When gaseous Te(OH) (name: hydroxotellurium) is calculated with ωB97M-V//ωB97X-D3(BJ), the ΔE for cation relaxation from the neutral equilibrium structure is -0.09 eV and the ΔE_relax (anion, neutral geometry → anion geometry) is -0.12 eV.